DFT results

Calculations on orthorhombic MnFePtNi (space group Pmmm, orthorhombic) (uniaxially strained by +1.6% along [100]) with r²SCAN yield a total magnetic moment per atom of 2.02 μ_B/atom. Calculations on rhombohedral manganese(II) selenide (space group R-3m, rhombohedral) (+2% (0001) biaxial strain) with GGA-PBE yield a total magnetic moment per atom of 0.00 μ_B/atom. With GGA-PBEsol, we obtain for fcc Fe (space group Fm-3m) (remark: not the ground state) a total magnetic moment per atom of 0.91 μ_B/atom. Experimentally, Fe (fcc, Fm-3m) has a saturation moment per atom of 2.5 μB (film, metastable fcc, epitaxial, high-spin, lattice constant 3.65 A). Calculations on orthorhombic TiCr<sub>2</sub>MoN<sub>4</sub> (space group Pmm2, orthorhombic) with PW91 (remark: doubtful: the smearing may have much effect on the result) yield a total magnetic moment per atom of 0.00 μ_B/atom. With WC, we obtain for orthorhombic MnCoPdNi (space group Pmm2, orthorhombic) (-1% (001) biaxial strain) a total magnetic moment per atom of 1.56 μ_B/atom. With GGA-PBE, we obtain for orthorhombic W<sub>3</sub>Cr<sub>2</sub>Si<sub>3</sub> (space group Cmcm, orthorhombic) a total magnetic moment per atom of 0.00 μ_B/atom. Calculations on rhombohedral Bi<sub>2</sub>RuAlO<sub>6</sub> (space group R-3, rhombohedral) with GGA-PBEsol yield a total magnetic moment per atom of 0.10 μ_B/atom. Calculations on orthorhombic sodium ferrate (space group Cmcm, orthorhombic) (opposite spins on successive (001) layers) with LDA+U yield a total magnetic moment per atom of 0.00 μ_B/atom. With r²SCAN, we obtain for rhombohedral Ba<sub>2</sub>CoB<sub>6</sub>O<sub>12</sub> (space group R-3, rhombohedral) a total magnetic moment per atom of 0.14 μ_B/atom. Calculations on hexagonal RhCo<sub>4</sub>Ag (space group P-6, hexagonal) (+3% (10-10) biaxial strain) with RPBE yield a total magnetic moment per atom of 1.35 μ_B/atom. Calculations on hexagonal ferrous selenide (space group P6<sub>3</sub>mc, hexagonal) with rev-vdW-DF2 yield a total magnetic moment per atom of 0.61 μ_B/atom. Calculations on rhombohedral NiCoO<sub>2</sub> (space group R-3m, rhombohedral) (lattice fixed to that of PtCoO<sub>2</sub>) with GGA-PBEsol (remark: doubtful) yield a total magnetic moment per atom of 0.11 μ_B/atom.